Computed values

Q: What does r2SCAN ΔSCF on r2SCAN+rVV10 geometries give for a Sn atom (bonded to 4 O, and to 2 O of the surface) of intact adsorbed Sn(OMe)4 on (101) surface of α-cristobalite SiO2 with a single-silanol density of 4.9 nm⁻² (surface coverage 0.61 nm⁻²) (remark: its lab check passed, but had no case like this; its calibration, in a metal, may not carry over)?
A: The core-level Sn 3d5/2 binding energy (from the vacuum level of the adsorbate-free surface, calibrated to one measured line) is 492.64 eV.

Q: What does LAK on r2SCAN geometries give for an O atom (bonded to 2 Ga and 1 Zn; 3.04 Å from the defect) at an O vacancy holding two H (charge +2; as one H on metal and a hydroxyl; the missing O was bonded to 3 In and 1 Zn; nearest metals In at 2.0 Å, In at 2.3 Å, In at 2.4 Å, Zn at 2.4 Å and Zn at 3.0 Å) in amorphous InGaZnO4 (remark: such values missed their lab check; a learned potential made the glass)?
A: The quadrupole coupling C_Q of ¹⁷O is 3.98 MHz.